Calculated properties

Calculations on the reaction Sn-O + H2O → Sn-OH + H-O of one molecule with one Sn-O bond in SnO2 in non-crystalline form (for one representative 2.05 Å Sn–O bond, attacked Sn coordinated by 6 O, leaving O by 3 Sn, at 102° and 130° to the breaking bond) with r²SCAN+rVV10 (remark: a learned potential made the glass; other bonds change too; includes a lasting rearrangement of the glass) yield a ΔZPE of the pre-reaction complex (vs. free molecule + bare glass) of 0.09 eV.